Crystal, Space group, Case, experimental value, Theory, Remark, Result
β-GaSe, -, -, "electronic permittivity 5.76 (hexagonal, along c)", r²SCAN with independent particles and HSE06's gap, -, polarization-dependent absorption edge shift 1.30 eV; high-frequency dielectric constant ε∞ in the independent-particle approximation 7.46; photovoltaic efficiency limit for an absorber thickness of 500 nm 20.4 %; abs. coeff. (589 nm) 1.24 per μm
Cu32GaGe3Li16Si12, "Fmmm, No. 69", -, -, r²SCAN, -, magnetic moment 0.00 μB/atom
As7GeSi8, "P2/m, No. 10", -, -, r²SCAN0, -, E_form -0.10 eV/atom
Sb2Sn, "Cmmm, No. 65", -, -, r²SCAN+rVV10, -, D_calc 7.00 g cm⁻³; energy above the lowest-energy combination of other phases 54 meV per atom; cohesive energy per atom 2.97 eV/atom; DOS at the Fermi level 0.52 per eV per atom
SiTaV, "Pnma, No. 62", -, -, r²SCAN, -, "r2SCAN electron-phonon resistivity at 300 K in the lowest-resistivity direction 20.14 μΩ·cm; resistivity anisotropy ρ_max/ρ_min (r2SCAN) 1.69; phonon-limited resistivity at 77 K from the Ziman formula (r2SCAN) 2.97 μΩ·cm; temperature coefficient of resistivity (TCR) due to electron-phonon scattering at 300 K, calculated with r2SCAN 0.392 % per K; Drude relaxation time at 300 K (r2SCAN) 18.3 fs; unscreened plasma frequency ωp from the r²SCAN functional 3.25 eV"
Ca3Sb2, "P2_13, No. 198", -, -, r²SCAN+rVV10, -, atomic volume 38.2 Å³ per atom
AgCa4Pd3, "Im-3m, No. 229", -, -, r²SCAN, -, magnetic moment 0.00 μB/atom
V8O8(CO2)F8, P-1, -, -, r²SCAN+U, -, magnetic moment 0.59 μB/atom
B2MnNiO6, "R-3, No. 148", start: r²SCAN, -, spin-polarised G0W0 from r²SCAN, -, G0W0 quasiparticle energy of the lowest unoccupied d level measured from EC (r2SCAN start) 0.00 eV
NdO6TaTi, "Pc, No. 7", -, -, r²SCANh, -, D_calc 7.04 g cm⁻³; energy above the lowest-energy combination of other phases 19 meV per atom
Ta2W3Sb2, I4/mmm, -, -, r²SCAN, -, E_form 0.01 eV/atom
CsTa3O8, R-3m, -, -, HSE06, -, atomic volume 15.5 Å³ per atom
delafossite CuInO2, "R-3m, No. 166", -, -, DD-r²SCANH with spin-orbit coupling, -, computed electronic band gap 2.23 eV
CrB-type ScSi, "Cmcm, No. 63", -, -, "phonons alone in PBEsol, at 300 K", -, 300 K mean free path of conduction electrons 9.3 nm
O7TiV2, "Pa-3, No. 205", -, -, r²SCAN+U, without LO-TO splitting, highest-frequency Γ mode without LO–TO splitting 1051 cm⁻¹
BaGa2Ge15In6Sr3, "R3, No. 146", (3-1-21) slab, -, r²SCAN, may be polar, surface energy γ 0.73 J/m^2